Computed values

Within PBEsol, Zn₂SnGeN₄ in Pc is found to have a volume of 12 Å³/atom.